Simulation summary

An O atom (bonded to 1 In and 3 Ga; 3.18 Å from the defect) at interstitial H (charge -1; as H on metal; nearest metals In at 1.9 Å, In at 2.0 Å, Ga at 3.2 Å, Ga at 3.2 Å and In at 3.5 Å) in amorphous In-Ga oxide (In:Ga = 1:2) was studied in HSE06 on r²SCAN geometries (remark: such values missed their lab check; a learned potential made the glass; usually not the lowest form at this charge; includes a lasting rearrangement of the glass), where its electric quadrupole coupling constant C_Q of the O-17 nucleus equals 1.81 MHz.
An O atom (bonded to 2 Ga and 2 Zn; 3.48 Å from the defect) at interstitial H (charge -1; as a hydroxyl; nearest metals Zn at 2.4 Å, Ga at 2.4 Å, In at 2.7 Å, Zn at 2.8 Å and Zn at 2.8 Å) in amorphous In-Ga-Zn oxide (In:Ga:Zn = 1:3:2) was studied in HSE06 on r²SCAN geometries (remark: such values missed their lab check; a learned potential made the glass; metals trap two of the electrons, and in HSE06 such forms are almost never as stable as charge +1), where its electric quadrupole coupling constant C_Q of the O-17 nucleus equals 3.15 MHz.
Within HSE06 on r²SCAN geometries, an O atom (bonded to 2 In and 2 Zn; 3.67 Å from the defect) at interstitial H (charge -1; as a hydroxyl; nearest metals Zn at 2.3 Å, Zn at 2.4 Å, Zn at 2.5 Å, In at 2.9 Å and Zn at 2.9 Å) in amorphous In-Ga-Zn-O (In:Ga:Zn = 5:1:6) (remark: such values missed their lab check; a learned potential made the glass; it may ionize in a larger cell; metals trap two of the electrons, and in HSE06 such forms are almost never as stable as charge +1; includes a lasting rearrangement of the glass) is found to have an electric quadrupole coupling constant C_Q of the O-17 nucleus of -1.78 MHz.
Within HSE06 on r²SCAN geometries, an O atom (bonded to 1 In, 1 Ga and 1 Zn at 1.80 to 2.09 Å) in amorphous In-Ga-Zn oxide (In:Ga:Zn = 1:4:1) (defect-free, quenched sample 7) (remark: such values missed their lab check; a learned potential made the glass) is found to have an electric quadrupole coupling constant C_Q of the O-17 nucleus of -5.89 MHz.
Within HSE06 on r²SCAN geometries, an O atom (bonded to 1 In and 3 Zn; 3.67 Å from the defect) at interstitial H (charge -1; as H on metal; nearest metals In at 1.9 Å, In at 2.0 Å, In at 2.9 Å, Zn at 3.1 Å and Zn at 3.4 Å) in amorphous In-Zn oxide (In:Zn = 5:1) (remark: such values missed their lab check; a learned potential made the glass; usually not the lowest form at this charge) is found to have an electric quadrupole coupling constant C_Q of the O-17 nucleus of 2.01 MHz.
Within r²SCAN, an O atom (bonded to 1 In and 2 Ga; 2.85 Å from the defect) at an O vacancy (charge 0; the missing O was bonded to 2 In and 2 Ga; nearest metals Ga at 1.8 Å, In at 1.9 Å, Ga at 2.4 Å, In at 2.6 Å and Ga at 3.4 Å) in low-density a-InGaZnO4 model with ρ = 5.53 g·cm⁻³ (remark: such values missed their lab check; a learned potential made the glass) is found to have an electric quadrupole coupling constant C_Q of the O-17 nucleus of 5.58 MHz and a quadrupolar asymmetry parameter ηQ of 0.48.
Within LAK on r²SCAN geometries, an O atom (bonded to 3 Ga; 2.75 Å from the defect) at an O vacancy holding two H (charge +2; as one H on metal and a hydroxyl; the missing O was bonded to 3 Ga; nearest metals Ga at 1.8 Å, Ga at 1.9 Å, Ga at 2.3 Å, Ga at 3.0 Å and Ga at 3.7 Å) in amorphous Ga2O3 (remark: such values missed their lab check; a learned potential made the glass) is found to have an electric quadrupole coupling constant C_Q of the O-17 nucleus of 4.52 MHz.
Within LAK on r²SCAN geometries, an O atom (bonded to 3 In and 1 Zn; 3.69 Å from the defect) at interstitial H (charge +1; as a hydroxyl; nearest metals Ga at 2.3 Å, In at 2.5 Å, Ga at 2.8 Å, In at 2.9 Å and Zn at 3.0 Å) in amorphous In-Ga-Zn oxide (In:Ga:Zn = 5:1:3) (remark: such values missed their lab check; a learned potential made the glass; includes a lasting rearrangement of the glass) is found to have an electric quadrupole coupling constant C_Q of the O-17 nucleus of 2.17 MHz.
An O atom (bonded to 2 In and 1 Ga; 2.74 Å from the defect) at interstitial H (charge -1; as H on metal; nearest metals Ga at 1.7 Å, In at 1.8 Å, Ga at 2.7 Å, In at 3.1 Å and Ga at 3.3 Å) in non-crystalline In-Ga oxide of metal composition In:Ga = 1:1 was studied in LAK on r²SCAN geometries (remark: such values missed their lab check; a learned potential made the glass; usually not the lowest form at this charge; includes a lasting rearrangement of the glass), where its electric quadrupole coupling constant C_Q of the O-17 nucleus equals 4.93 MHz.
An O atom (bonded to 2 In and 1 Ga; to 1 In and 2 Ga without the defect; 2.52 Å from the defect) at interstitial H (charge -1; as H on metal; nearest metals Ga at 1.6 Å, In at 2.3 Å, In at 3.0 Å, Ga at 3.4 Å and In at 3.5 Å) in non-crystalline In-Ga oxide of metal composition In:Ga = 3:1 was studied in LAK on r²SCAN geometries (remark: such values missed their lab check; a learned potential made the glass; usually not the lowest form at this charge; includes a lasting rearrangement of the glass), where its electric quadrupole coupling constant C_Q of the O-17 nucleus equals 4.76 MHz.
An O atom (bonded to 2 In and 2 Zn; 3.79 Å from the defect) at an O vacancy (charge 0; the missing O was bonded to 1 In and 3 Zn; nearest metals Zn at 1.5 Å, Zn at 2.0 Å, Zn at 2.4 Å, In at 2.5 Å and Zn at 3.1 Å) in non-crystalline In-Zn oxide of metal composition In:Zn = 1:5 was studied in LAK on r²SCAN geometries (remark: such values missed their lab check; a learned potential made the glass), where its electric quadrupole coupling constant C_Q of the O-17 nucleus equals 2.00 MHz.
Within LAK on r²SCAN geometries, an O atom (bonded to 4 In; 3.59 Å from the defect) at an O vacancy (charge +2; the missing O was bonded to 4 In; nearest metals In at 2.1 Å, In at 2.2 Å, In at 2.5 Å, In at 2.6 Å and Zn at 3.4 Å) in amorphous In-Ga-Zn-O (In:Ga:Zn = 10:1:1) (remark: such values missed their lab check; a learned potential made the glass) is found to have an electric quadrupole coupling constant C_Q of the O-17 nucleus of 2.19 MHz.